SrTaO₃(SO₄) (space group R3̄m) by DFT-r2SCAN (remark: the magnetic order is undecided) -> net magnetic moment μ 0.10 μB/atom
TiNiP (space group Pnma) by DFT-r2SCAN -> net magnetic moment μ 0.00 μB/atom
HfGeAs2 (space group P4/nmm) by r2SCAN+rVV10 -> net magnetic moment μ 0.00 μB/atom
Y₅Si₂ (space group P1) by DFT-r2SCAN (remark: the magnetic order is undecided) -> net magnetic moment μ 0.07 μB/atom
CsNa₂YBi₂ (space group P4̄) by DFT-r2SCAN -> net magnetic moment μ 0.00 μB/atom
LiScBeP2 (space group P3m1) by DFT-r2SCAN -> net magnetic moment μ 0.00 μB/atom
MgNiFeSnSe₄ (space group Pmmm) by r2SCAN+rVV10 -> net magnetic moment μ 0.07 μB/atom
TaMoMn₄ (space group F4̄3m) by DFT-r2SCAN -> net magnetic moment μ 0.00 μB/atom
MnV₂S₃ (space group R3̄c) by DFT-r2SCAN -> net magnetic moment μ 0.00 μB/atom
beryllium diboride (space group Cmcm) by DFT-r2SCAN -> net magnetic moment μ 0.00 μB/atom
Co₂GeB (space group P6̄m2) by DFT-r2SCAN -> net magnetic moment μ 0.00 μB/atom
V₂AlAs₃ (space group P3m1) by r2SCAN+rVV10 -> net magnetic moment μ 0.00 μB/atom